Simulation summary

With DFT-r2SCAN, we obtain for an O atom (bonded to 4 In; 2.67 Å from the defect) at an O vacancy holding one H (charge -1; as H on metal; the missing O was bonded to 2 In and 2 Zn; nearest metals Zn at 2.0 Å, In at 2.0 Å, Zn at 2.2 Å, In at 2.4 Å and Zn at 3.1 Å) in a-InGaZnO (In:Ga:Zn = 5:1:6) (remark: such values missed their lab check; a learned potential made the glass; it may ionize in a larger cell; metals trap two of the electrons, and in HSE06 such forms are almost never as stable as charge +1) a ¹⁷O NMR quadrupolar coupling parameter C_Q of -2.12 MHz and a quadrupolar asymmetry of 0.10.
With LAK on r²SCAN geometries, we obtain for an O atom (bonded to 3 Ga; 3.87 Å from the defect) at an O vacancy (charge +2; the missing O was bonded to 3 Ga; nearest metals Ga at 2.1 Å, Ga at 2.2 Å, Ga at 3.0 Å, Ga at 3.1 Å and Ga at 3.3 Å) in amorphous Ga2O3 (a-Ga2O3) (remark: such values missed their lab check; a learned potential made the glass) a ¹⁷O NMR quadrupolar coupling parameter C_Q of 5.37 MHz.
Calculations on an O atom (bonded to 3 In and 1 Zn; 3.87 Å from the defect) at interstitial H (charge -1; as H on metal; nearest metals In at 1.8 Å, In at 2.1 Å, Zn at 3.0 Å, In at 3.1 Å and In at 3.4 Å) in a-InGaZnO (In:Ga:Zn = 4:1:1) with LAK on r²SCAN geometries (remark: such values missed their lab check; a learned potential made the glass; usually not the lowest form at this charge) yield a ¹⁷O NMR quadrupolar coupling parameter C_Q of 2.42 MHz.
With DFT-r2SCAN, we obtain for an O atom (bonded to 3 Ga; to 1 In and 3 Ga without the defect; 3.48 Å from the defect) at an O vacancy holding one H (charge +1; as H on metal; the missing O was bonded to 1 In, 2 Ga and 1 Zn; nearest metals Ga at 2.0 Å, Zn at 2.1 Å, In at 2.3 Å, Ga at 2.4 Å and Ga at 3.4 Å) in amorphous In-Ga-Zn oxide (In:Ga:Zn = 2:3:1) (remark: such values missed their lab check; a learned potential made the glass; includes a lasting rearrangement of the glass) a ¹⁷O NMR quadrupolar coupling parameter C_Q of 3.89 MHz and a quadrupolar asymmetry of 0.75.
Calculations on an O atom (bonded to 4 In; 3.38 Å from the defect) at interstitial H (charge +1; as a hydroxyl; nearest metals Ga at 2.5 Å, In at 2.5 Å, In at 2.6 Å, In at 2.6 Å and In at 3.1 Å) in amorphous InGaO_x (In/Ga = 3/1) with LAK on r²SCAN geometries (remark: such values missed their lab check; a learned potential made the glass) yield a ¹⁷O NMR quadrupolar coupling parameter C_Q of 2.35 MHz.
With DFT-r2SCAN, we obtain for an O atom (bonded to 4 In; 2.58 Å from the defect) at an O vacancy holding one H (charge +1; as H on metal; the missing O was bonded to 2 In, 1 Ga and 1 Zn; nearest metals Ga at 1.7 Å, In at 2.2 Å, In at 2.3 Å, Zn at 2.7 Å and Ga at 3.2 Å) in a-InGaZnO (In:Ga:Zn = 3:1:1) (remark: such values missed their lab check; a learned potential made the glass; includes a lasting rearrangement of the glass) a ¹⁷O NMR quadrupolar coupling parameter C_Q of -2.99 MHz and a quadrupolar asymmetry of 0.49.
With HSE06 on r²SCAN geometries, we obtain for an O atom (of a hydroxyl; neighbours In at 2.24 Å (which has 5 O), In at 2.25 Å (6 O), In at 2.26 Å (5 O); H at 1.023 Å; 1.02 Å from the defect) at an O vacancy holding two H (charge +2; as one H on metal and a hydroxyl; the missing O was bonded to 2 In and 2 Zn; nearest metals In at 1.9 Å, Zn at 2.1 Å, Zn at 2.2 Å, In at 2.6 Å and Zn at 3.7 Å) in amorphous In-Ga-Zn oxide (In:Ga:Zn = 5:1:3) (remark: such values missed their lab check; a learned potential made the glass) a ¹⁷O NMR quadrupolar coupling parameter C_Q of -3.10 MHz and a quadrupolar asymmetry of 0.81.
Calculations on an O atom (bonded to 4 In; 2.97 Å from the defect) at an O vacancy holding two H (charge +2; as one H on metal and a hydroxyl; the missing O was bonded to 2 In and 1 Ga; nearest metals Ga at 1.9 Å, In at 2.2 Å, In at 2.2 Å, In at 3.4 Å and In at 3.7 Å) in amorphous InGaO_x (In/Ga = 2/1) with HSE06 on r²SCAN geometries (remark: such values missed their lab check; a learned potential made the glass) yield a ¹⁷O NMR quadrupolar coupling parameter C_Q of -1.90 MHz.
Calculations on an O atom (bonded to 3 In; 3.75 Å from the defect) at an O vacancy holding one H (charge +1; as H on metal; the missing O was bonded to 4 In; nearest metals In at 2.0 Å, In at 2.3 Å, In at 2.4 Å, In at 2.8 Å and In at 4.0 Å) in amorphous In2O3 (a-In2O3) with HSE06 on r²SCAN geometries (remark: such values missed their lab check; a learned potential made the glass) yield a ¹⁷O NMR quadrupolar coupling parameter C_Q of 5.82 MHz.
Calculations on an O atom (bonded to 2 Ga and 2 Zn; 2.65 Å from the defect) at interstitial H (charge -1; as H on metal; nearest metals Zn at 1.6 Å, Zn at 1.7 Å, Zn at 2.3 Å, Zn at 2.5 Å and Ga at 2.9 Å) in amorphous Ga-Zn oxide (Ga:Zn = 1:2) with DFT-r2SCAN (remark: such values missed their lab check; a learned potential made the glass; usually not the lowest form at this charge; the sign means little, as η is near 1) yield a ¹⁷O NMR quadrupolar coupling parameter C_Q of 3.73 MHz and a quadrupolar asymmetry of 0.95.
With LAK on r²SCAN geometries, we obtain for an O atom (bonded to 4 Zn at 1.93 to 2.06 Å) in amorphous GaZnO_x (Ga/Zn = 2/1) (defect-free, melt-quenched sample 7) (remark: such values missed their lab check; a learned potential made the glass) a ¹⁷O NMR quadrupolar coupling parameter C_Q of 1.59 MHz.
Calculations on an O atom (bonded to 2 In and 1 Ga; 3.73 Å from the defect) at an O vacancy holding two H (charge 0; as two H on metals; the missing O was bonded to 3 Ga; nearest metals Ga at 1.6 Å, Ga at 2.1 Å, Ga at 2.4 Å, In at 3.3 Å and Ga at 3.4 Å) in amorphous InGaO_x (In/Ga = 1/1) with HSE06 on r²SCAN geometries (remark: such values missed their lab check; a learned potential made the glass; includes a lasting rearrangement of the glass) yield a ¹⁷O NMR quadrupolar coupling parameter C_Q of 4.96 MHz.
With HSE06 on r²SCAN geometries, we obtain for an O atom (bonded to 3 Zn; to 1 Ga and 3 Zn without the defect; 1.56 Å from the defect) at interstitial H (charge +1; as a hydroxyl; nearest metals Zn at 2.4 Å, Zn at 2.5 Å, Zn at 2.5 Å, Zn at 2.6 Å and Zn at 2.8 Å) in amorphous GaZnO_x (Ga/Zn = 1/5) (remark: such values missed their lab check; a learned potential made the glass; includes a lasting rearrangement of the glass) a ¹⁷O NMR quadrupolar coupling parameter C_Q of 3.69 MHz.
With LAK on r²SCAN geometries, we obtain for an O atom (bonded to 4 Zn; 3.88 Å from the defect) at two interstitial H from a split H2 (charge 0; as one H on metal and a hydroxyl; the metals nearest to either H are Zn at 1.6 Å, Zn at 2.4 Å, Zn at 2.5 Å, In at 2.6 Å and In at 2.7 Å) in amorphous InZnO_x (In/Zn = 1/5) (remark: such values missed their lab check; a learned potential made the glass; includes a lasting rearrangement of the glass) a ¹⁷O NMR quadrupolar coupling parameter C_Q of 2.10 MHz.
With HSE06 on r²SCAN geometries, we obtain for an O atom (bonded to 1 Ga and 2 Zn; 3.08 Å from the defect) at an O vacancy with one H 2.9 Å away (charge -1; as H on metal; the missing O was bonded to 3 In; the metals nearest to the vacant site are In at 1.9 Å, In at 1.9 Å, In at 2.0 Å, Zn at 2.9 Å and Ga at 3.5 Å) in amorphous phase of InGaZnO4 (3 K/ps quench) (remark: such values missed their lab check; a learned potential made the glass; metals trap two of the electrons, and in HSE06 such forms are almost never as stable as charge +1; includes a lasting rearrangement of the glass) a ¹⁷O NMR quadrupolar coupling parameter C_Q of 5.23 MHz.
With HSE06 on r²SCAN geometries, we obtain for an O atom (bonded to 3 Ga; 3.09 Å from the defect) at an O vacancy holding one H (charge +1; as H on metal; the missing O was bonded to 3 Ga; nearest metals Ga at 1.7 Å, Ga at 1.8 Å, Ga at 2.6 Å, Ga at 3.3 Å and Ga at 3.4 Å) in amorphous GaZnO_x (Ga/Zn = 5/1) (remark: such values missed their lab check; a learned potential made the glass; includes a lasting rearrangement of the glass) a ¹⁷O NMR quadrupolar coupling parameter C_Q of 6.03 MHz.